Computed values

Sm2Cu2Tl [Cmmm] by RPBE (remark: +0.95 eV on another face) → ΔE(*H) − ΔE(*OH) (GGA-RPBE) 1.35 eV
La₂NiPt [Amm2, #38] by r2SCAN → formation energy -0.76 eV per atom
LaCoSn2 [P4/nmm] by r2SCAN+rVV10 → average volume per atom 23.7 A^3/atom
Y₃Fe₂Ru₄ [P1̄, #2] by r2SCAN+rVV10 → G 37 GPa, Young's modulus of elasticity 103 GPa
SrCuP [P6₃/mmc, #194] by r2SCAN → total magnetic moment per atom 0.00 Bohr magnetons per atom
NaPd2Si2 [I4/mmm] by r2SCAN → average volume per atom 16.9 A^3/atom
Mn₃Ga₂Al₂ [P4/mmm, #123] by r2SCAN → crystallographic density Dx 5.83 g cm⁻³, energy relative to competing phases 13 meV/atom, cohesive energy of the solid 3.47 eV per atom, electronic DOS g(EF) 0.40 per eV per atom
PrOs2 [P63/mmc], (0001) surface by the study of adsorption in BEEF-vdW (on RPBE's structures) → BEEF-vdW ensemble spread of the O* binding energy 0.28 eV, BEEF-vdW ensemble spread of the N* binding energy 0.22 eV, Bayesian error estimate (BEEF-vdW) for the difference in nitrogen and oxygen adsorption energies 0.11 eV
tetragonal palladium sulfide(101) surface by r2SCAN → E_surf 0.94 J m⁻²
PrTh₄N₅ [I4/m, #87] by r2SCAN → crystallographic density Dx 10.91 g cm⁻³, energy relative to competing phases 8 meV/atom, electronic DOS g(EF) 0.39 per eV per atom
SrCa₂Ag(010) surface [Cmcm, #63] by r2SCAN → workfunction 2.72 eV
TaNb₂Mo₂ [Cmcm, #63] by r2SCAN → crystallographic density Dx 10.97 g cm⁻³, energy relative to competing phases 9 meV/atom, cohesive energy of the solid 6.55 eV per atom, electronic DOS g(EF) 0.75 per eV per atom
HfCu₂Al₅ [I4/mmm, #139] by r2SCAN → average volume per atom 14.8 A^3/atom
Ca₁₆Ge₁₅O₄₈N [P1̄, #2] by r2SCANh → formation energy -2.31 eV per atom
TiTaNb(113) surface [Fmm2, #42] by r2SCAN → E_surf 2.19 J m⁻²
Hf₂TcPd(110) surface [Fm3̄m, #225] by r2SCAN+rVV10 → E_surf 2.30 J m⁻²
Sc₅CuIn₃ [P6₃/mcm, #193] by r2SCAN+rVV10 → total magnetic moment per atom 0.00 Bohr magnetons per atom
K2(SH)I [P21/m] by r2SCAN+rVV10 → total magnetic moment per atom 0.00 Bohr magnetons per atom
Co₂Al [P3̄m1, #164] by r2SCAN → K0 176 GPa
Hf₃C₂N [P3̄m1, #164], Gaᵢ by r2SCAN (remark: with one N atom pushed out of its site) → excess volume of the cell with one added Ga atom over the pristine cell 23.5 Å³
YTl₂ [Cmmm, #65] by r2SCAN → K0 56 GPa
MgInPSe [R3m], (11-23) surface by r2SCAN+rVV10 (remark: perhaps lowered by a distortion) → E_surf 0.97 J m⁻²
Rb₂Zn₃O₄ [C2/c, #15] by r2SCAN → total magnetic moment per atom 0.00 Bohr magnetons per atom
Y₅Pb₄ [Cmce, #64] by r2SCAN → crystallographic density Dx 7.92 g cm⁻³, energy relative to competing phases -11 meV/atom, cohesive energy of the solid 4.30 eV per atom, electronic DOS g(EF) 0.38 per eV per atom
YAG (YAG) by HSE06 → calculated minimum direct band gap 6.29 eV, calculated fundamental gap including spin–orbit effects 6.28 eV, crystallographic density Dx 4.57 g cm⁻³, energy relative to competing phases -26 meV/atom [measured: band gap 6.6 eV (garnet), band gap 6.5 eV, density 4.553 g/cm³ (cubic)]
In2Ga3As3S3 [Pmm2] by HSE06 → calculated band gap Eg 1.72 eV
PuCoSi₂ [P2₁/m, #11] by r2SCAN → total magnetic moment per atom 0.00 Bohr magnetons per atom
Y₂Ni₂₁B₆(111) surface [Fm3̄m, #225], without spin polarization by r2SCAN → E_surf 2.12 J m⁻²
Sc₁₂Co₆Te(110) surface [Im3̄, #204] by r2SCAN → E_surf 1.24 J m⁻²
barium hexatitanate [P1̄, #2], Hf_Ba by the study of a defect in HSE06 (with r2SCAN's lattice and size correction) → HSE06 donor ionization energy 0.17 eV, deepest defect level from the nearest band edge (HSE06) 0.84 eV
Na3Ca2TaO6 [Fddd], (103) surface by r2SCAN → ionization potential 4.43 eV
Be2SnSiAs4 [I-4] by HISS → calculated HISS band gap 1.58 eV, calculated Eg^dir − Eg (HISS) 0.37 eV